Simulation summary

crystal & symmetry & case & method & remark & result \\
\hline
magnesium monoxide & Fm-3m & substitutional technetium on the magnesium site (Tc$_\text{Mg}$), charge +1, spin 1, about D4h symmetry, nucleus: O with 6 Mg at 2.07 to 2.12 Å, 4.69 Å from the atom with the most spin, mean of 16 alike & DD-PBE0 on HSE06 geometries & - & isotropic ¹⁷O hyperfine coupling a -0.20 MHz; axial ¹⁷O hyperfine coupling b (A∥ = a + 2b) -0.15 MHz; quadrupole coupling eQVzz/h of ¹⁷O -0.10 MHz; net spin on the atom (in its Voronoi cell) 0.001 electrons \\
hafnium(IV) silicate & I4$_{1}$/amd & boron–fluorine complex (B$_\text{Si}$–F$_\text{O}$), charge +1, spin 1/2, about Cs symmetry, nucleus: O with 1 B at 1.35 Å and 2 Hf at 2.19 to 2.31 Å, 2.41 Å from the atom with the most spin, mean of 2 alike & r2SCAN on HSE06 geometries & in a test radical the isotropic part was over 25% off the all-electron value & isotropic ¹⁷O hyperfine coupling a -9.42 MHz; axial ¹⁷O hyperfine coupling b (A∥ = a + 2b) -16.2 MHz \\
HfO2 & Pca21 & Ti on Hf's site next to interstitial H, charge +2, spin 1/2, about C1 symmetry, nucleus: O with 1 Ti at 2.07 Å, 2 Hf at 2.16 to 2.31 Å and 1 O at 2.23 Å, with the most spin & PBEsol on HSE06 geometries & the electron may be partly the host's own & isotropic ¹⁷O hyperfine coupling a -37.3 MHz; axial ¹⁷O hyperfine coupling b (A∥ = a + 2b) -68.9 MHz; quadrupole coupling eQVzz/h of ¹⁷O -5.58 MHz; net spin on the atom (in its Voronoi cell) 0.449 electrons \\
cubic yttrium sesquioxide & - & substitutional copper on the yttrium site (Cu$_\text{Y}$), charge +2, spin 1, on the Y site with 6 O at a mean 2.28 Å, about C1 symmetry, nucleus: O with 1 Cu at 1.89 Å and 3 Y at 2.35 to 2.77 Å, 3.0 Å from the atom with the most spin & DD-PBE0 on HSE06 geometries & a lower, rearranged state exists & isotropic ¹⁷O hyperfine coupling a -2.51 MHz; axial ¹⁷O hyperfine coupling b (A∥ = a + 2b) -3.07 MHz; quadrupole coupling eQVzz/h of ¹⁷O -8.03 MHz; net spin on the atom (in its Voronoi cell) 0.034 electrons \\
low quartz (silicon(IV) oxide) & - & carbon–sodium complex (C$_\text{O}$–Na$_\text{i}$), charge 0, spin 1/2, about C1 symmetry, nucleus: O with 2 Si at 1.61 to 1.62 Å, 2.79 Å from the atom with the most spin & DD-PBE0 on HSE06 geometries & - & isotropic ¹⁷O hyperfine coupling a -5.11 MHz; axial ¹⁷O hyperfine coupling b (A∥ = a + 2b) -4.54 MHz; quadrupole coupling eQVzz/h of ¹⁷O -5.37 MHz; net spin on the atom (in its Voronoi cell) 0.025 electrons \\
alpha-quartz GeO2 & P3121 & Mg on Ge's site, charge +2, spin 2, about C1 symmetry, nucleus: O with 2 Ge at 1.75 to 1.76 Å, 5.56 Å from the atom with the most spin & r2SCAN on HSE06 geometries & a lower, rearranged state exists; the ground state is unsure; in a test radical the isotropic part was over 25% off the all-electron value & isotropic ¹⁷O hyperfine coupling a -5.04 MHz; axial ¹⁷O hyperfine coupling b (A∥ = a + 2b) -1.80 MHz \\
alpha-aluminum(III) oxide & R-3c & carbon–magnesium complex (C$_\text{Al}$–Mg$_\text{Al}$), charge +2, spin 1, about C1 symmetry, nucleus: O with 4 Al at 1.86 to 2.03 Å, 2.5 Å from the atom with the most spin & DD-PBE0 on HSE06 geometries & - & isotropic ¹⁷O hyperfine coupling a -8.71 MHz; axial ¹⁷O hyperfine coupling b (A∥ = a + 2b) -7.94 MHz; net spin on the atom (in its Voronoi cell) 0.086 electrons \\
wurtzite zinc monoxide & P6$_{3}$mc & silver–silicon complex (Ag$_\text{Zn}$–Si$_\text{Zn}$), charge +2, spin 1/2, about C1 symmetry, nucleus: O with 3 Zn at 1.95 to 1.98 Å and 1 Ag at 2.06 Å, 2.06 Å from the atom with the most spin & r2SCAN on HSE06 geometries & in a test radical the isotropic part was over 25% off the all-electron value & isotropic ¹⁷O hyperfine coupling a -25.5 MHz; axial ¹⁷O hyperfine coupling b (A∥ = a + 2b) -24.2 MHz \\